r2SCAN + harmonic transition-state theory run on SiO2/Si(001) interface (model 2), Si dangling bond (backed by three Si, a centre of the Pb family) near the interface, 1.2 Å into the Si from interface 2, total charge 0, reaction: Si-H + H′2 → Si-H′ + HH′ (remark: one path at one site in one model; only H's modes are counted; no tunnelling; the same calculation in HSE06 missed its lab check) finished: H/D KIE for the reverse step at 125 °C = 3.0, H/D KIE for the reverse step at 400 °C = 2.4
r2SCAN + harmonic transition-state theory run on a regular Ga-O bond near the interface of amorphous HfO2 on amorphous InGa3Zn2O8, 1.6 Å into the amorphous InGa3Zn2O8 from interface 2, total charge 0, reaction: among the atoms of Ga-O + H2, a step that breaks Ga-O, In-O, In-O, Hf-O, Hf-H and H-H and forms In-H, O-Hf and O-H (remark: one path at one site in one model; a more direct path may be much lower; the products have a lower arrangement; only H's modes are counted; no tunnelling; not checked against measurements) finished: H/D KIE for the reverse step at 125 °C = 2.2, H/D KIE for the reverse step at 400 °C = 1.8
r2SCAN + harmonic transition-state theory run on ordinary Ge–Ge bond in the vicinity of the Ge(001)/GeO2 interface, 1.1 Å into the Ge from interface 1, total charge +1, reaction: Ge-H-Ge → Ge-Ge + H on a nearby anion (remark: one path at one site in one model; more than one step, with one saddle converged; the products have a lower arrangement; only H's modes are counted; no tunnelling; not checked against measurements) finished: H/D KIE for the reverse step at 125 °C = 5.2, H/D KIE for the reverse step at 400 °C = 2.6
r2SCAN + harmonic transition-state theory run on Si dangling bond (two Si and one O back bonds) near the interface of HfO2 on Si(001) with a SiO2 interlayer, 0.6 Å into the Si from interface 1, the upper (001) face of Si against SiO2, total charge +1, reaction: Si-H + H in a bond of the channel → bare Si + H2 (remark: one path at one site in one model; only H's modes are counted; no tunnelling; the same calculation in HSE06 missed its lab check) finished: H/D KIE for the reverse step at 125 °C = 2.2, H/D KIE for the reverse step at 400 °C = 2.1
r2SCAN + harmonic transition-state theory run on a Si dangling bond (backed by two Si and one O) near the interface of SiO2 on Si0.75Ge0.25(001) strained to Si, 0.7 Å into the Si0.75Ge0.25 from interface 2, total charge 0, reaction: Si-H + H′2 → Si-H′ + HH′ (remark: one path at one site in one model; the products have a lower arrangement; only H's modes are counted; no tunnelling; the same calculation in HSE06 missed its lab check) finished: H/D KIE for the reverse step at 125 °C = 2.4, H/D KIE for the reverse step at 400 °C = 2.1
r2SCAN + harmonic transition-state theory run on V_O defect in the interface region of a-Al2O3 on a-InGaZn4O7, 2.6 Å into the amorphous InGaZn4O7 from interface 2, total charge +1, reaction: H in the O vacancy → the vacancy + H on a nearby anion (remark: one path at one site in one model; the products have a lower arrangement; only H's modes are counted; no tunnelling; not checked against measurements) finished: H/D KIE for the reverse step at 125 °C = 5.6, H/D KIE for the reverse step at 400 °C = 2.8
r2SCAN + harmonic transition-state theory run on an O vacancy near the interface of amorphous Al2O3 on ZnO(11-20), 5.5 Å into the ZnO from interface 1, total charge +1, reaction: H in the O vacancy → the vacancy + H on a nearby anion (remark: one path at one site in one model; the products have a lower arrangement; only H's modes are counted; no tunnelling; not checked against measurements) finished: H/D KIE for the reverse step at 125 °C = 4.4, H/D KIE for the reverse step at 400 °C = 2.6
r2SCAN + harmonic transition-state theory run on a C dangling bond (backed by three Si) near the interface of SiO2 on the polar faces of 4H-SiC, 0.8 Å into the 4H-SiC from interface 2, the C face, (000-1), of 4H-SiC against SiO2, total charge +1, reaction: C-H + H in a bond of the channel → bare C + H2 (remark: one path at one site in one model; an end point may not be fully relaxed; more than one step, with one saddle converged; only H's modes are counted; no tunnelling; the same calculation in HSE06 missed its lab check) finished: H/D KIE for the reverse step at 125 °C = 1.2, H/D KIE for the reverse step at 400 °C = 1.4
r2SCAN + harmonic transition-state theory run on regular network Zn-O bond near the interface of a-InGaZnO4 with an a-HfO2 overlayer, 0.4 Å into the amorphous HfO2 from interface 1, total charge 0, reaction: Zn-O + H2 → Zn-H + H-O (remark: one path at one site in one model; the products have a lower arrangement; only H's modes are counted; no tunnelling; not checked against measurements) finished: H/D KIE for the reverse step at 125 °C = 4.0, H/D KIE for the reverse step at 400 °C = 2.5
r2SCAN + harmonic transition-state theory run on Ga DB (As_2O back-bonded) near Al2O3/In0.5Ga0.5As(001) with cation termination, 0.5 Å into the In0.5Ga0.5As from interface 2, the lower cation-terminated (001) face of In0.5Ga0.5As against Al2O3, total charge 0, reaction: Ga• + H2O → Ga-OH + H (remark: one path at one site in one model; the released atom ends up bonded, not free; the products have a lower arrangement; only H's modes are counted; no tunnelling; not checked against measurements) finished: H/D KIE for the reverse step at 125 °C = 1.8, H/D KIE for the reverse step at 400 °C = 1.6
r2SCAN + harmonic transition-state theory run on N vacancy near the interface of Si3N4 deposited on the polar faces of GaN, 6.0 Å into the GaN from interface 2, the N face, (000-1), of GaN against Si3N4, total charge +1, reaction: the N vacancy + H2 → 2 H on its cations (remark: one path at one site in one model; the H2 is bound to the site; a doubtful saddle; no saddle lies above both ends; only H's modes are counted; no tunnelling; not checked against measurements) finished: H/D KIE for the reverse step at 125 °C = 0.7, H/D KIE for the reverse step at 400 °C = 0.8
r2SCAN + harmonic transition-state theory run on V_O defect in the interface region of a-HfO2 on a-InGaZn4O7, 6.6 Å into the amorphous InGaZn4O7 from interface 2, total charge +1, reaction: H in the O vacancy → the vacancy + H on a nearby anion (remark: one path at one site in one model; an end point may not be fully relaxed; the products have a lower arrangement; only H's modes are counted; no tunnelling; not checked against measurements) finished: H/D KIE for the reverse step at 125 °C = 5.4, H/D KIE for the reverse step at 400 °C = 2.8
r2SCAN + harmonic transition-state theory run on (Si2Ga)≡N• dangling bond near the Si3N4/polar Al0.25Ga0.75N interfaces, 1.5 Å into the amorphous Si3N4 from interface 1, the metal face, (0001), of Al0.25Ga0.75N against Si3N4, total charge 0, reaction: N• + H2 → N-H + H (remark: one path at one site in one model; the released atom ends up bonded, not free; more than one step, with one saddle converged; only H's modes are counted; no tunnelling; not checked against measurements) finished: H/D KIE for the reverse step at 125 °C = 8.9, H/D KIE for the reverse step at 400 °C = 3.5
r2SCAN + harmonic transition-state theory run on regular O atom near the a-HfO2/a-In3GaZn2O8 interface, 4.0 Å into the amorphous In3GaZn2O8 from interface 1, total charge +1, reaction: O-H → H on another O, sought towards the channel's middle (remark: one path at one site in one model; the products have a lower arrangement; only H's modes are counted, with one too many at the saddle; no tunnelling; not checked against measurements) finished: H/D KIE for the reverse step at 125 °C = 2.0, H/D KIE for the reverse step at 400 °C = 1.5
r2SCAN + harmonic transition-state theory run on regular O atom near the interface of amorphous Al2O3 on β-Ga2O3(-201), 3.1 Å into the amorphous Al2O3 from interface 1, total charge +1, reaction: O-H → H on another O, sought towards the channel's middle (remark: one path at one site in one model; only H's modes are counted, with one too many at the saddle; no tunnelling; not checked against measurements) finished: H/D KIE for the reverse step at 125 °C = 1.9, H/D KIE for the reverse step at 400 °C = 1.4
r2SCAN + harmonic transition-state theory run on V_O defect in the interface region of a-Al2O3 on a-InGaZnO4, 2.4 Å into the amorphous InGaZnO4 from interface 1, total charge 0, reaction: the O vacancy + H2 → 2 H on its cations (remark: one path at one site in one model; the H2 is bound to the site; may include a change elsewhere in the stack; only H's modes are counted, with one too many at the saddle; no tunnelling; not checked against measurements) finished: H/D KIE for the reverse step at 125 °C = 0.7, H/D KIE for the reverse step at 400 °C = 0.8